Simulation summary

formula  system  method  remark  distance from Ru to its nearest neighbor [Å]
interstitially incorporated Ru in amorphous MgAl2O4  charge state +2, averaged over the lowest-energy site in each cell  r²SCAN  this method missed its lab check; a learned potential made the glass  2.04